{"compound": "PdBa2F6", "space_group": "Cmce, #64", "method": "DFT-r2SCAN", "Ba a-axis RMS displacement at 298 K [Å]": 0.110, "rms displacement of Ba along the b axis at 298 K [Å]": 0.100, "298 K rms displacement ⟨u_c²⟩^(1/2) of barium atoms [Å]": 0.100, "Pd a-axis RMS displacement at 298 K [Å]": 0.093, "rms displacement of Pd along the b axis at 298 K [Å]": 0.108, "298 K rms displacement ⟨u_c²⟩^(1/2) of palladium atoms [Å]": 0.108}